Computed values

Q: What does LDA give for Y2VIr3 (space group R-3m)?
A: The electronic DOS in a window of about ±0.4 eV centered on the Fermi energy is 0.607 states/eV per atom.

Task: estimate the r²SCAN result for Ta3Pt4 (space group I4/mmm).
Answer: heat of formation -0.73 eV per atom

Task: estimate the LDA result for In on the Pd site (4-fold site) in Sr2PtPd3Si4 (space group C222) (substitution level 1/9) (remark: doubtful: it includes the strain energy of another functional's geometry).
Answer: substitutional energy 1.35 eV

Q: What does LDA give for a two-dimensional crystal of Bi2In2Sb2Te9 (space group C2/m) (1L)?
A: The electron affinity is 4.96 eV.

Q: What does OFR2 give for Mo2Se3Te (space group P-1) (remark: doubtful: it includes the strain energy of another functional's geometry)?
A: The heat of formation is -0.55 eV per atom.

Q: What does r²SCAN give for a neutral missing Rb atom (site 2 of 2) in RbMgCl3 (space group P63/mmc) (40-atom cell, chemical potentials of the pure elements)?
A: The energy of formation is 6.00 eV.

Task: estimate the r²SCAN result for MgHfN2 (space group Fdd2).
Answer: median photon energy of the optical transitions 6.865 eV

Q: What does r²SCAN give for the (100) face of BaMgCu (space group P4/nmm) (6.5 Å slab)?
A: The specific surface energy is 0.66 J/m^2.

Task: estimate the HISS result for TiCu2 (space group Cmcm).
Answer: electronic DOS in a window of about ±0.4 eV centered on the Fermi energy 0.273 states/eV per atom

Task: estimate the optB88-vdW result for the (11-20) face of PtAuAg2 (space group R-3m) (8.4 Å slab) (remark: doubtful: it includes the strain energy of another functional's geometry).
Answer: specific surface energy 1.57 J/m^2

Q: What does LAK give for Si substituting for Al (next to 8 Ag and 4 Al) in Ag5Al3 (space group P-4m2) (1 in 12)?
A: The electronic DOS in a window of about ±0.4 eV centered on the Fermi energy is 0.268 states/eV per atom.

Q: What does PBEsol give for the (100) face of CrMnAl (space group I4mm) (7.1 Å slab) (remark: doubtful)?
A: The net spin moment is 0.72 Bohr magnetons per atom.

Task: estimate the r²SCAN result for the (11-20) face of Sc4Cu2ZnAl (space group R-3m) (4.6 Å slab).
Answer: avg. NN distance rNN 2.637 Å, vertical distance between the film's topmost and bottommost nuclei 2.452 Å and smallest interatomic separation 2.570 Å

Q: What does HISS give for the (100) face of SrAu2ZnSn (space group I-4m2) (4.4 Å slab)?
A: The calculated energy band gap is 0.00 eV.

Q: What does HSE06 give for BaZnS2 (space group P42/m)?
A: The atomic volume is 32.0 Å3/atom.

Task: estimate the r²SCAN result for the (11-20) surface of InZnVF6 (space group P312) (10.7 Å film).
Answer: specific surface energy 0.29 J/m^2

Q: What does vdW-DF-C09 give for Sb substituting for P (site 4 of 4) in In2GaP3 (space group Pmm2) (1 in 12) (remark: doubtful: it includes the strain energy of another functional's geometry)?
A: The substitutional energy is 0.72 eV.

Task: estimate the HSE06 result for Sn on the vanadium site in a sheet of PtV2S6 (substitution level 1/6).
Answer: electronic DOS in a window of about ±0.4 eV centered on the Fermi energy 0.149 states/eV per atom

Task: estimate the HSE06+D3(BJ) result for HfSeTe (space group P21/m).
Answer: calculated energy band gap 0.30 eV

Q: What does HSE06+D3(BJ) give for ZrSn3S8 (space group P2/m)?
A: The calculated energy band gap is 1.32 eV.

Q: What does r²SCAN give for Sc2FePd (space group P4/mmm)?
A: The unit-cell edge length a is 3.202 Å, the lattice constant c is 6.371 Å, the ρ_calc is 6.412 g/cm³, the avg. NN distance rNN is 2.737 Å and the mean bond length at the Fe site for 8-fold coordination is 2.704 Å.

Task: estimate the PBEsol result for RuCu5 (space group C2/m) (remark: without LO-TO splitting).
Answer: highest Γ-point phonon frequency 267 cm-1

Task: estimate the PET-MAD-S 1.6 (machine-learned potential) result for Ir4CuAl5 (space group P4/mmm).
Answer: heat of formation -0.88 eV per atom

Q: What does GW (G0W0 from r2SCAN) give for Bi3SbO6 (space group Pc)?
A: The calculated energy band gap is 2.77 eV.